SCAN gives HfZrO4 (P-4m2) (remark: doubtful) an orientationally averaged effective hole mass (harmonic average) of 1.562 m_0.
DFT-r2SCAN predicts that cubic perovskite CsCaBr3 (Pm-3m) (remark: doubtful) has an orientationally averaged effective hole mass (harmonic average) of 1.388 m_0.
PBEsol+SOC gives Al3PAs2 (Imm2) (+2% uniaxial strain along [010], other dimensions held) an orientationally averaged effective hole mass (harmonic average) of 0.262 m_0.
r2SCAN+rVV10 gives SnPbZr2O6 (Pmm2) an orientationally averaged effective hole mass (harmonic average) of 0.584 m_0.
DFT-PBEsol gives AlBN2 (R3m) (+2% biaxial strain in the (0001) plane, other dimensions held) (remark: doubtful) an orientationally averaged effective hole mass (harmonic average) of 0.653 m_0.
DFT-PBE gives α-PbF2 (remark: doubtful) an orientationally averaged effective hole mass (harmonic average) of 1.884 m_0.
r2SCAN+D4 predicts that matlockite-type BaFCl (at 1.5 GPa) has an orientationally averaged effective hole mass (harmonic average) of 1.488 m_0.
GLLB-SC gives CdTe (+2.4% uniaxial strain along [110], other dimensions held) an orientationally averaged effective hole mass (harmonic average) of 0.252 m_0. Experiment gives unstrained CdTe (zincblende, F-43m) a hole mass of 0.66 m_e (77 K).